Formula; Space group; Case; Functional; Result
tantalum niobium germanide TaNb2Ge6; C222; -; WC; electronic density of states near the Fermi level (within about 0.4 eV) 0.343 states/eV per atom
Al2AsP; C2; -; r2SCAN; "calculated largest energy gap near the Fermi level 1.736 eV; calculated E_LUMO − E_HOMO 1.736 eV"
CaPd6Sn6 intermetallic; C2/m; indium incorporated on the tin sublattice (site 2 of 3), on 1 of 12 sublattice sites; r2SCAN; "unit-cell parameter a 10.56 Å; b-axis lattice constant 9.884 Å; cell parameter along the c axis 5.733 Å; mean distance between the dopant and its 6 nearest neighbours 2.791 Å; volumetric strain based on volume per atom -0.141 %"
Mo4S4Se3Te; Cm; neutral Se vacancy (site 1 of 3), 24-atom cell; LDA; calculated E_LUMO − E_HOMO 0.000 eV